Relaxed structures from a DFT study of an O vacancy near the interface of SiO2 on Si0.75Ge0.25(001) strained to Si

They can include metastable forms and reference structures, such as a clean host or a free molecule. Learned potentials proposed many of the starting structures, and made any amorphous part.

A periodic cell (Ge20H6O68Si113), relaxed in r2SCAN:
207
Lattice="10.8886 0 0 0 10.8886 0 0.5327 0.1803 30.2467" pbc="T T T"
O 2.85 8.149 0.153
O 8.359 2.665 0.252
Si 1.692 7.061 0.616
Si 3.963 9.279 0.636
Si 1.302 1.226 0.699
Si 4.412 4.094 0.65
Si 7.268 1.534 0.768
Si 7.486 7.33 0.77
Si 9.167 9.062 0.756
Si 9.479 3.725 0.853
Si 2.838 5.378 1.875
Si 5.613 8.158 1.946
Si 8.358 5.475 1.974
Si 0.126 8.162 1.974
Si 2.845 10.877 1.973
Si 5.701 2.733 2.052
Si 8.311 10.807 2.098
Si 0.079 2.545 2.186
Si 4.244 1.352 3.326
Si 1.535 4.011 3.331
Si 4.244 6.73 3.275
Si 7.033 4.099 3.401
Si 9.739 6.755 3.383
Si 1.505 9.501 3.357
Si 6.886 9.498 3.417
Si 9.645 1.219 3.527
Si 2.915 2.704 4.722
Si 2.91 8.121 4.667
Si 8.337 8.132 4.719
Si 8.346 2.701 4.784
Ge 0.178 5.357 4.769
Ge 5.576 5.394 4.756
Ge 5.543 10.86 4.794
Ge 0.161 10.766 4.853
Ge 1.583 6.773 6.141
Ge 1.564 1.335 6.163
Ge 6.975 1.35 6.184
Si 4.238 4.017 6.168
Si 9.704 3.999 6.183
Ge 6.994 6.778 6.158
Si 4.2 9.443 6.151
Si 9.656 9.414 6.202
Si 8.355 5.363 7.534
Si 0.165 8.092 7.546
Si 5.593 8.133 7.537
Si 2.894 10.811 7.545
Si 0.17 2.668 7.564
Si 5.598 2.694 7.564
Si 2.919 5.385 7.552
Si 8.341 10.823 7.554
Si 4.243 1.309 8.887
Si 9.689 1.306 8.925
Si 1.563 4.003 8.902
Si 7.005 4.014 8.917
Si 9.709 6.72 8.893
Si 4.261 6.765 8.921
Si 1.533 9.449 8.905
Si 6.973 9.466 8.905
Si 8.352 8.089 10.229
Si 2.938 2.673 10.274
Si 8.35 2.665 10.313
Ge 11.063 5.336 10.29
Ge 5.634 5.375 10.305
Si 2.909 8.131 10.293
Ge 5.582 10.828 10.289
Ge 11.058 10.809 10.307
Si 9.666 9.401 11.638
Ge 1.61 1.305 11.702
Ge 6.943 1.326 11.735
Si 4.277 3.995 11.695
Si 9.715 3.983 11.711
Ge 1.591 6.711 11.697
Ge 7.037 6.767 11.72
Si 4.234 9.481 11.712
Si 11.018 8.052 13.003
Si 8.293 10.717 13.002
Si 0.246 2.68 13.062
Si 8.385 5.339 13.101
Si 3.004 5.359 13.096
Si 5.605 8.14 13.051
Si 5.561 2.693 13.173
Si 2.95 10.841 13.16
Si 9.709 1.203 14.205
Si 1.535 9.349 14.325
Si 1.681 3.987 14.453
Si 6.982 4.058 14.492
Si 9.719 6.729 14.453
Si 4.373 6.755 14.462
Si 6.939 9.433 14.473
Si 4.206 1.384 14.635
Si 10.953 10.63 15.543
Si 8.413 2.568 15.587
Si 2.905 8.067 15.744
Ge 0.334 5.434 15.773
Si 8.276 8.002 15.803
Ge 5.65 10.88 15.938
Ge 5.708 5.446 16.003
Si 3.123 2.974 16.085
O 1.01 0.683 16.495
Si 10.085 3.645 16.76
Si 9.461 9.566 16.957
Si 7.468 1.071 17.107
Si 4.122 9.478 17.129
Si 1.928 6.511 17.213
Si 0.7 2.001 17.367
O 2.205 2.575 17.472
O 8.473 10.747 17.544
Si 4.312 4.353 17.572
Ge 7.065 6.87 17.573
O 3.072 5.522 17.782
H 3.228 10.353 17.945
H 9.633 4.051 18.098
O 10.085 8.882 18.309
O 7.3 1.899 18.537
O 1.235 7.204 18.53
Si 5.548 8.437 18.635
O 10.865 1.427 18.741
Si 10.764 7.728 19.198
O 9.779 6.458 19.456
O 6.045 9.824 19.461
Si 8.257 5.88 19.556
O 8.269 4.208 19.719
Si 7.556 2.787 19.814
O 4.921 7.505 19.846
Si 10.723 1.617 20.302
O 6.185 2.913 20.626
O 11.135 8.461 20.609
O 8.946 1.701 20.688
O 4.542 0.861 20.802
O 0.627 2.919 20.757
Si 5.56 10.486 20.855
O 3.369 3.176 20.967
O 7.737 6.342 21.039
O 11.253 0.31 21.076
Si 4.761 2.401 21.283
Si 4.636 7.751 21.414
O 1.656 5.145 21.521
Si 10.759 9.71 21.538
O 9.138 9.941 21.522
O 6.852 0.277 21.57
Si 1.893 3.534 21.591
O 3.092 7.417 21.717
Si 8.404 0.452 21.8
O 4.919 9.317 21.767
O 5.561 6.816 22.352
Si 7.029 6.155 22.481
Si 2.31 6.251 22.501
O 5.09 2.602 22.866
O 6.927 4.579 22.891
O 0.446 9.439 23.009
O 1.693 2.878 23.052
O 8.717 1.009 23.26
O 3.374 5.396 23.368
O 1.227 6.937 23.471
O 7.815 6.959 23.644
H 2.117 3.24 23.837
Si 6.087 3.504 23.783
Si 0.6 8.273 24.126
O 7.061 2.509 24.607
Si 8.02 1.213 24.723
O 10.042 7.873 24.67
O 5.222 4.341 24.855
Si 3.83 5.151 24.886
Si 8.619 7.24 25.02
O 7.18 10.757 25.103
O 1.496 8.834 25.328
O 2.655 4.204 25.489
O 3.994 6.566 25.62
O 9.232 1.498 25.741
O 8.793 5.822 25.79
O 7.894 8.338 25.968
O 5.388 8.838 25.962
Si 6.84 9.552 26.16
H 2.899 10.719 26.23
O 0.708 2.662 26.383
Si 2.155 9.525 26.639
Si 4.493 7.679 26.687
Si 1.981 3.563 26.816
Si 10.103 2.237 26.888
O 9.335 3.618 27.265
Si 8.962 5.201 27.279
O 3.185 8.426 27.281
O 3.091 2.646 27.544
O 5.25 4.184 27.644
O 6.898 10.23 27.628
O 1.001 9.953 27.69
O 1.573 4.793 27.766
O 5.354 6.868 27.803
O 5.339 1.468 27.98
O 7.558 5.388 28.039
O 10.147 6.034 28.027
O 10.277 1.164 28.09
Si 4.535 2.846 28.245
Si 5.982 5.468 28.344
Si 6.131 0.255 28.727
Si 0.581 5.512 28.819
Si 10.99 10.752 28.776
O 9.914 9.722 29.418
O 1.417 6.696 29.526
O 5.103 10.188 29.535
H 7.739 7.285 29.579
O 7.217 0.944 29.693
O 4.395 3.138 29.83
O 10.966 4.4 29.865
O 5.759 5.362 29.949
O 0.99 0.329 30.035
H 2.376 2.372 29.988

A periodic cell (Ge20H6O68Si113, charge +2), relaxed in r2SCAN:
207
Lattice="10.8886 0 0 0 10.8886 0 0.5327 0.1803 30.2467" pbc="T T T"
O 2.816 8.184 0.162
O 8.343 2.687 0.259
Si 4.387 4.107 0.605
Si 1.661 7.085 0.578
Si 3.937 9.312 0.607
Si 1.262 1.262 0.678
Si 7.248 1.556 0.745
Si 7.442 7.35 0.726
Si 9.134 9.084 0.69
Si 9.462 3.759 0.822
Si 2.808 5.398 1.853
Si 5.578 8.177 1.93
Si 2.805 0.018 1.959
Si 5.661 2.75 2.039
Si 8.309 5.501 1.955
Si 0.077 8.185 1.951
Si 8.289 10.819 2.078
Si 0.059 2.587 2.182
Si 4.195 6.753 3.244
Si 4.201 1.376 3.303
Si 1.499 4.051 3.313
Si 1.456 9.526 3.321
Si 6.983 4.122 3.374
Si 9.688 6.782 3.356
Si 6.85 9.523 3.388
Si 9.608 1.249 3.492
Si 2.863 2.726 4.716
Ge 5.514 5.415 4.747
Si 2.853 8.14 4.661
Si 8.283 8.153 4.716
Si 8.292 2.718 4.778
Ge 0.124 5.384 4.758
Ge 0.108 10.783 4.844
Ge 5.495 10.88 4.779
Ge 1.506 1.356 6.14
Ge 1.518 6.795 6.127
Ge 6.919 6.802 6.133
Si 4.145 9.468 6.127
Ge 6.918 1.362 6.169
Si 4.178 4.034 6.157
Si 9.649 4.022 6.163
Si 9.598 9.438 6.19
Si 8.265 5.375 7.516
Si 5.521 8.156 7.541
Si 2.831 10.831 7.541
Si 5.527 2.696 7.571
Si 10.997 2.684 7.566
Si 2.848 5.406 7.558
Si 10.984 8.105 7.555
Si 8.271 10.836 7.57
Si 4.182 1.301 8.897
Si 9.623 1.325 8.917
Si 1.493 4.023 8.9
Si 6.921 4.03 8.902
Si 9.597 6.734 8.865
Si 4.19 6.785 8.915
Si 1.468 9.473 8.886
Si 6.896 9.478 8.916
Si 2.886 2.694 10.28
Si 8.259 2.679 10.311
Ge 10.92 5.337 10.269
Ge 5.556 5.393 10.321
Si 8.253 8.083 10.26
Si 2.834 8.158 10.296
Ge 10.978 10.81 10.312
Ge 5.507 10.82 10.352
Ge 1.421 6.762 11.597
Si 9.563 9.415 11.639
Ge 1.543 1.322 11.659
Si 4.21 4.017 11.715
Si 9.581 3.999 11.724
Ge 6.881 1.36 11.755
Ge 6.949 6.75 11.767
Si 4.17 9.433 11.775
Si 10.985 2.622 13.019
Si 2.763 5.379 12.963
Si 10.91 8.072 13.017
Si 8.188 10.706 13.036
Si 2.878 10.884 13.141
Si 5.563 2.767 13.238
Si 8.298 5.359 13.204
Si 5.518 8.05 13.187
Si 9.662 1.127 14.234
Si 1.447 4.015 14.322
Si 1.418 9.434 14.266
Si 4.052 6.66 14.423
Si 9.64 6.764 14.515
Si 6.858 9.436 14.538
Si 4.217 1.384 14.573
Si 7.054 3.994 14.69
Si 2.767 8.188 15.643
Si 10.97 10.698 15.644
Si 8.519 2.485 15.695
Si 3.052 3.064 15.774
Ge 11.091 5.394 15.829
Si 8.275 8.108 15.893
Ge 5.611 10.921 16.006
Si 4.149 5.094 16.233
O 1.145 0.855 16.323
Ge 6.329 4.852 16.903
Si 10.152 3.56 16.974
Si 1.818 6.633 17.082
Si 4.029 9.493 17.092
Si 9.497 9.646 17.143
Si 7.443 1.098 17.238
O 2.451 2.726 17.3
Si 0.972 2.03 17.437
O 3.13 5.7 17.396
Ge 7.15 7.01 17.715
O 8.46 10.794 17.705
H 3.104 10.336 17.906
H 9.636 3.924 18.305
O 10.134 8.891 18.441
O 1.276 7.194 18.494
O 7.139 2.014 18.561
Si 5.447 8.443 18.607
O 0.553 1.276 18.801
Si 6.739 3.564 18.901
Si 10.852 7.697 19.282
O 6.031 9.821 19.315
O 9.872 6.414 19.456
O 7.916 4.475 19.598
Si 8.294 6.074 19.653
O 4.815 7.528 19.804
O 5.512 3.479 19.947
Si 11.006 1.358 20.364
O 4.817 0.989 20.595
O 9.4 1.232 20.624
O 0.45 8.292 20.692
Si 5.703 10.537 20.748
O 0.612 2.797 20.867
Si 4.734 2.551 21.039
O 3.206 3.022 21.062
O 7.9 6.588 21.138
O 0.799 10.954 21.08
Si 4.607 7.839 21.39
O 7.101 10.959 21.414
O 1.66 5.121 21.556
O 4.901 9.423 21.626
Si 11.046 9.57 21.641
Si 8.656 0.273 21.717
Si 1.798 3.494 21.71
O 9.429 9.736 21.695
O 3.094 7.434 21.764
O 5.601 6.938 22.282
O 5.412 2.729 22.5
Si 2.376 6.203 22.524
Si 7.076 6.331 22.513
O 7.044 4.751 22.871
O 0.761 9.295 23.101
O 8.806 0.895 23.196
O 1.581 2.961 23.213
O 3.512 5.344 23.297
Si 6.241 3.553 23.618
O 1.37 6.789 23.634
O 7.724 7.136 23.748
H 2.015 3.37 23.967
Si 0.71 8.138 24.222
O 7.192 2.531 24.429
Si 8.103 1.207 24.607
O 10.096 7.773 24.612
O 5.284 4.212 24.753
Si 3.952 5.111 24.822
Si 8.646 7.296 25.058
O 7.215 10.813 25.102
O 2.734 4.256 25.487
O 1.467 8.663 25.53
O 4.17 6.524 25.565
O 9.291 1.508 25.666
O 8.723 5.854 25.813
O 5.512 8.816 25.91
O 8.059 8.445 26.044
Si 6.925 9.597 26.141
H 2.922 10.64 26.186
O 0.758 2.698 26.315
Si 4.626 7.654 26.63
Si 2.237 9.451 26.701
Si 10.159 2.238 26.8
Si 2.021 3.592 26.772
O 9.393 3.611 27.229
Si 8.977 5.181 27.257
O 3.338 8.389 27.289
O 3.101 2.651 27.52
O 5.271 4.193 27.631
O 6.906 10.246 27.633
O 1.603 4.788 27.771
O 5.486 6.868 27.772
O 1.171 9.93 27.836
O 10.363 1.149 28.003
O 5.345 1.486 27.972
O 10.162 6.038 27.989
O 7.619 5.298 28.122
Si 4.538 2.86 28.21
Si 6.036 5.455 28.33
Si 6.13 0.271 28.7
Si 0.589 5.522 28.775
Si 11.025 10.758 28.756
O 9.907 9.734 29.369
O 1.405 6.721 29.499
H 7.68 7.296 29.544
O 5.093 10.222 29.535
O 7.202 0.956 29.696
O 4.37 3.15 29.807
H 2.341 2.375 29.94
O 10.963 4.446 29.87
O 5.748 5.376 29.941
O 0.877 0.365 30.112

A periodic cell (Ge20H6O68Si113, charge +2), relaxed in r2SCAN:
207
Lattice="10.8886 0 0 0 10.8886 0 0.5327 0.1803 30.2467" pbc="T T T"
O 2.838 8.184 0.157
O 8.36 2.688 0.252
Si 4.422 4.104 0.587
Si 1.677 7.087 0.566
Si 3.963 9.307 0.605
Si 1.299 1.258 0.67
Si 7.273 1.544 0.728
Si 7.472 7.355 0.738
Si 9.163 9.088 0.714
Si 9.475 3.766 0.812
Si 2.842 5.401 1.839
Si 5.609 8.187 1.935
Si 2.845 0.026 1.958
Si 5.699 2.757 2.03
Si 8.344 5.508 1.964
Si 0.115 8.192 1.959
Si 8.32 10.832 2.087
Si 0.089 2.596 2.162
Si 4.229 6.762 3.241
Si 4.24 1.39 3.303
Si 1.534 4.058 3.305
Si 1.496 9.539 3.324
Si 7.019 4.13 3.374
Si 9.727 6.792 3.364
Si 6.882 9.535 3.394
Si 9.643 1.271 3.491
Si 2.907 2.745 4.718
Ge 5.564 5.439 4.746
Si 2.899 8.157 4.665
Si 8.327 8.174 4.722
Si 8.336 2.743 4.784
Ge 0.173 5.399 4.761
Ge 0.151 10.809 4.841
Ge 5.538 10.902 4.785
Ge 1.548 1.377 6.146
Ge 1.567 6.814 6.132
Ge 6.975 6.823 6.145
Si 4.191 9.489 6.134
Ge 6.961 1.39 6.173
Si 9.696 4.047 6.171
Si 4.229 4.065 6.152
Si 9.644 9.467 6.191
Si 8.341 5.416 7.54
Si 5.575 8.182 7.548
Si 2.881 10.858 7.55
Si 0.159 2.714 7.577
Si 5.586 2.745 7.573
Si 2.907 5.43 7.566
Si 0.154 8.14 7.554
Si 8.325 10.875 7.571
Si 4.219 1.366 8.882
Si 9.674 1.36 8.933
Si 1.552 4.05 8.91
Si 6.994 4.07 8.914
Si 4.243 6.817 8.926
Si 9.688 6.777 8.895
Si 1.52 9.499 8.902
Si 6.95 9.518 8.911
Si 2.918 2.717 10.313
Si 8.345 2.741 10.339
Ge 5.617 5.425 10.327
Ge 11.047 5.394 10.31
Si 8.332 8.146 10.256
Si 2.887 8.184 10.319
Ge 11.038 10.849 10.328
Ge 5.556 10.895 10.307
Ge 1.574 1.345 11.72
Ge 6.919 1.414 11.721
Si 4.258 4.055 11.719
Ge 1.554 6.776 11.712
Ge 7.024 6.811 11.731
Si 9.641 9.459 11.668
Si 4.199 9.552 11.723
Si 9.715 4.052 11.751
Si 5.59 8.206 13.046
Si 8.263 10.82 13.002
Si 11.106 2.704 13.124
Si 2.95 5.409 13.121
Si 10.983 8.098 13.061
Si 5.573 2.774 13.21
Si 8.395 5.428 13.159
Si 2.889 10.882 13.209
Si 9.639 1.274 14.277
Si 4.302 6.853 14.423
Si 1.456 9.4 14.401
Si 6.926 9.521 14.43
Si 1.641 4.03 14.496
Si 7.023 4.124 14.539
Si 4.219 1.414 14.61
Si 9.719 6.795 14.565
Si 8.415 2.636 15.739
Si 10.919 10.757 15.651
Si 2.848 8.102 15.785
Si 8.327 8.257 15.826
Ge 0.281 5.389 15.904
Ge 5.801 5.708 15.898
Ge 5.621 10.888 15.912
Si 3.126 2.961 16.092
O 1.082 0.946 16.299
Si 10.082 3.625 17.046
Si 3.987 9.619 17.113
Si 7.27 1.192 17.18
Si 9.421 9.804 17.173
Si 4.391 4.511 17.296
Si 1.928 6.493 17.253
Si 0.814 2.01 17.5
O 2.331 2.613 17.536
Ge 6.964 7.223 17.467
O 8.355 10.952 17.72
O 3.157 5.541 17.803
H 3.044 10.564 17.773
O 6.595 2.126 18.346
H 9.593 3.984 18.391
O 10.021 8.952 18.437
O 1.129 7.16 18.5
Si 5.379 8.58 18.618
O 11.176 1.173 18.775
Si 6.04 3.585 18.868
O 7.357 4.559 19.057
O 9.567 6.401 19.162
Si 10.634 7.639 19.194
Si 7.966 6.059 19.346
O 6.01 9.853 19.451
O 4.798 7.528 19.739
O 5.363 3.381 20.312
Si 10.821 1.22 20.358
O 9.223 1.109 20.662
O 11.025 8.111 20.685
O 4.671 0.869 20.812
O 0.475 2.633 20.895
O 7.708 6.375 20.923
Si 5.604 10.451 20.915
O 0.624 10.782 20.994
Si 4.57 2.4 21.331
Si 4.531 7.708 21.341
O 3.029 2.811 21.354
O 1.532 4.977 21.578
O 3.015 7.249 21.644
Si 10.88 9.424 21.624
O 4.798 9.273 21.694
O 6.963 10.884 21.65
Si 8.538 0.204 21.837
Si 1.583 3.356 21.82
O 9.285 9.655 21.835
O 5.518 6.781 22.213
Si 7 6.16 22.374
Si 2.305 6.068 22.493
O 5.26 2.555 22.785
O 6.961 4.588 22.776
O 0.738 9.174 23.023
O 8.78 0.916 23.258
O 1.21 2.949 23.333
O 3.453 5.23 23.273
O 1.357 6.701 23.629
O 7.727 6.965 23.575
Si 6.198 3.496 23.709
H 1.726 3.306 24.063
Si 0.666 8.051 24.178
O 10.036 7.702 24.512
O 7.196 2.548 24.553
Si 8.089 1.205 24.681
O 5.306 4.296 24.802
Si 3.91 5.098 24.808
Si 8.583 7.204 24.925
O 7.182 10.808 25.126
O 2.729 4.214 25.5
O 4.078 6.545 25.503
O 1.374 8.606 25.503
O 9.292 1.462 25.733
O 8.696 5.798 25.744
O 7.958 8.361 25.883
O 5.439 8.824 25.909
Si 6.884 9.551 26.111
H 2.853 10.585 26.085
O 0.762 2.686 26.373
Si 4.556 7.64 26.597
Si 2.167 9.417 26.646
Si 10.156 2.234 26.845
Si 2.042 3.568 26.807
O 9.373 3.608 27.231
Si 8.977 5.184 27.212
O 3.265 8.366 27.261
O 3.134 2.624 27.535
O 5.32 4.148 27.622
O 6.929 10.167 27.625
O 5.424 6.829 27.717
O 1.649 4.777 27.802
O 1.126 9.937 27.785
O 10.195 6.034 27.906
O 5.388 1.445 27.956
O 10.359 1.173 28.072
O 7.628 5.359 28.085
Si 4.583 2.822 28.207
Si 6.038 5.449 28.294
Si 6.172 0.227 28.684
Si 0.596 5.535 28.751
Si 11.036 10.759 28.766
O 9.926 9.736 29.393
O 1.397 6.736 29.493
O 5.125 10.201 29.529
H 7.716 7.299 29.555
O 7.245 0.923 29.68
O 4.426 3.118 29.805
O 10.939 4.473 29.842
H 2.367 2.379 29.932
O 5.76 5.378 29.909
O 0.948 0.334 30.1

A periodic cell (Ge20H6O68Si113, charge +2), relaxed in r2SCAN:
207
Lattice="10.8886 0 0 0 10.8886 0 0.5327 0.1803 30.2467" pbc="T T T"
O 2.838 8.168 0.16
O 8.357 2.677 0.254
Si 4.406 4.098 0.635
Si 1.681 7.075 0.604
Si 3.954 9.293 0.633
Si 1.289 1.256 0.715
Si 9.153 9.072 0.742
Si 7.269 1.543 0.761
Si 9.471 3.748 0.839
Si 7.467 7.345 0.758
Si 2.829 5.391 1.86
Si 5.6 8.171 1.944
Si 5.694 2.744 2.044
Si 8.34 5.492 1.962
Si 0.11 8.174 1.963
Si 2.836 10.896 1.969
Si 8.307 10.818 2.092
Si 0.072 2.584 2.191
Si 4.232 1.371 3.316
Si 1.523 4.043 3.328
Si 4.227 6.742 3.265
Si 1.487 9.518 3.342
Si 7.019 4.116 3.39
Si 9.719 6.772 3.37
Si 6.873 9.517 3.407
Si 9.635 1.24 3.516
Si 2.897 2.723 4.707
Ge 5.556 5.404 4.746
Si 2.889 8.137 4.652
Si 8.317 8.15 4.706
Si 8.329 2.718 4.772
Ge 0.155 5.378 4.759
Ge 0.143 10.781 4.841
Ge 5.524 10.875 4.782
Ge 1.544 1.354 6.146
Ge 1.556 6.795 6.125
Ge 6.969 6.799 6.141
Si 4.176 9.461 6.135
Ge 6.951 1.367 6.167
Si 4.213 4.029 6.157
Si 9.682 4.019 6.172
Si 9.632 9.433 6.189
Si 0.147 2.683 7.548
Si 2.89 5.404 7.531
Si 8.323 5.385 7.518
Si 0.138 8.107 7.531
Si 5.565 8.152 7.521
Si 2.865 10.828 7.529
Si 8.311 10.841 7.537
Si 5.565 2.697 7.552
Si 4.212 1.309 8.885
Si 9.659 1.324 8.902
Si 1.54 4.023 8.882
Si 6.962 4.035 8.887
Si 9.675 6.742 8.882
Si 4.225 6.785 8.9
Si 1.501 9.467 8.886
Si 6.942 9.485 8.89
Si 8.319 8.116 10.217
Si 2.909 2.69 10.257
Si 8.308 2.692 10.269
Ge 11.031 5.35 10.266
Ge 5.591 5.394 10.279
Si 2.875 8.148 10.272
Ge 5.549 10.824 10.298
Ge 11.012 10.813 10.284
Si 9.619 9.428 11.639
Ge 1.562 1.32 11.657
Ge 6.925 1.355 11.7
Si 4.246 4.018 11.68
Si 9.662 4.007 11.672
Ge 1.537 6.748 11.671
Ge 6.998 6.776 11.691
Si 4.193 9.463 11.724
Si 11.024 2.646 13
Si 10.966 8.071 13.002
Si 8.244 10.758 12.996
Si 5.562 2.734 13.145
Si 2.917 5.355 13.059
Si 8.371 5.39 13.073
Si 5.592 8.115 13.073
Si 2.889 10.855 13.113
Si 9.654 1.208 14.247
Si 1.493 4.011 14.35
Si 1.46 9.4 14.299
Si 4.226 1.362 14.53
Si 7.05 4.044 14.471
Si 4.27 6.729 14.472
Si 9.664 6.768 14.478
Si 6.901 9.474 14.461
Si 10.975 10.722 15.601
Si 8.455 2.603 15.687
Si 2.838 8.141 15.698
Si 2.951 2.88 15.827
Ge 11.098 5.401 15.803
Si 8.333 8.192 15.818
Ge 5.594 10.884 15.927
Ge 6.024 5.61 16.02
O 1.134 0.864 16.341
Si 4.03 4.74 16.614
Si 10.134 3.598 16.976
Si 7.378 1.101 17.101
Si 1.783 6.614 17.106
Si 3.991 9.566 17.116
Si 9.497 9.726 17.1
O 2.385 2.64 17.406
Si 0.872 2.004 17.467
O 3.042 5.619 17.554
Ge 7.053 7.198 17.595
O 8.431 10.869 17.655
H 3.06 10.468 17.849
H 9.704 3.973 18.335
O 10.062 8.965 18.437
O 6.937 1.991 18.479
O 1.181 7.22 18.482
Si 5.378 8.549 18.645
O 0.374 1.25 18.806
Si 10.743 7.732 19.24
O 7.77 4.483 19.314
O 9.713 6.464 19.333
Si 6.807 3.256 19.377
O 5.985 9.872 19.43
Si 8.14 6.124 19.501
O 4.809 7.545 19.808
O 5.574 3.329 20.326
Si 10.89 1.348 20.379
O 9.275 1.274 20.679
O 11.179 8.265 20.691
O 4.658 0.895 20.809
O 0.548 2.771 20.876
Si 5.636 10.491 20.895
O 7.763 6.421 21.039
O 0.671 10.933 21.074
O 3.131 3.009 21.173
Si 4.593 2.418 21.336
Si 4.574 7.758 21.41
O 7.009 0.149 21.522
O 1.569 5.096 21.597
O 3.05 7.363 21.739
O 4.909 9.318 21.744
Si 10.936 9.547 21.654
O 9.321 9.752 21.744
Si 8.579 0.3 21.81
Si 1.686 3.477 21.778
O 5.539 6.797 22.266
Si 7.014 6.184 22.477
Si 2.322 6.169 22.556
O 5.239 2.593 22.791
O 6.963 4.588 22.796
O 0.713 9.277 23.082
O 8.77 0.945 23.262
O 1.44 2.942 23.269
O 3.448 5.295 23.321
O 1.335 6.792 23.653
O 7.715 6.976 23.679
Si 6.186 3.511 23.754
H 1.87 3.334 24.04
Si 0.651 8.138 24.231
O 10.018 7.778 24.534
O 7.167 2.529 24.561
Si 8.084 1.196 24.707
O 5.296 4.322 24.82
Si 3.893 5.121 24.864
Si 8.601 7.23 25.018
O 7.192 10.783 25.117
O 2.714 4.204 25.501
O 1.378 8.671 25.541
O 4.059 6.559 25.557
O 9.287 1.473 25.737
O 8.749 5.813 25.79
O 5.445 8.818 25.927
O 7.967 8.375 25.969
H 2.872 10.623 26.146
Si 6.878 9.562 26.158
O 0.747 2.679 26.368
Si 4.556 7.656 26.652
Si 2.177 9.46 26.708
Si 2.019 3.566 26.825
Si 10.149 2.231 26.875
O 9.366 3.605 27.246
Si 8.978 5.181 27.269
O 3.268 8.393 27.296
O 3.114 2.629 27.546
O 5.28 4.164 27.638
O 6.911 10.211 27.639
O 1.616 4.79 27.784
O 5.423 6.838 27.755
O 1.127 9.962 27.829
O 5.361 1.457 27.977
O 10.177 6.03 27.977
O 10.342 1.163 28.081
O 7.601 5.343 28.084
Si 4.557 2.832 28.243
Si 6.018 5.445 28.337
Si 6.147 0.246 28.726
Si 0.595 5.521 28.8
Si 11.014 10.761 28.815
O 9.911 9.725 29.409
O 1.411 6.715 29.516
O 5.11 10.194 29.544
H 7.711 7.297 29.571
O 7.228 0.938 29.698
O 4.4 3.129 29.829
O 10.959 4.427 29.86
O 5.751 5.367 29.94
H 2.355 2.363 29.962
O 0.91 0.35 30.141
